hydroxylated wurtzite ZnO(0001) (5.6 bridging OH/nm²), surface O atom (bonded to 2 H and Zn; donating an H bond to Br, donating an H bond to O; 0.6 Å above the adsorbate-free surface's top heavy atom) beside reacted HBr (split into Br (on Zn) and H (on O)), adsorbed at a surface density of 0.92 × 10¹⁴ per cm² / r²SCAN+rVV10 (remark: the slab has an unscreened polarization field; other products may be lower) / minimum bond distance r_min(O–H) 0.97 Å / longest O–H bond length 1.01 Å / bond distance R(O–Zn) 2.07 Å / length of the hydrogen bond donated to oxygen, measured between H and the acceptor 1.61 Å / length of the hydrogen bond donated to bromine, measured between H and the acceptor 2.47 Å